Calculated properties

Boltzmann equation in r2SCAN+rVV10 run on HgTeO4 [P2/c] finished: relative coherence contribution to the lattice thermal conductivity at 300 K (BTE, r2SCAN) = 2.44 %, average phonon linewidth-to-frequency ratio at 300 K from the Boltzmann transport equation with r2SCAN = 1.48 %
Boltzmann equation in r2SCAN+rVV10 run on stannite Cu2HgGeTe4 [I-42m] finished: relative coherence contribution to the lattice thermal conductivity at 300 K (BTE, r2SCAN) = 3.03 %, mode-averaged phonon linewidth normalized by frequency at 300 K in r2SCAN with van der Waals corrections = 2.1 %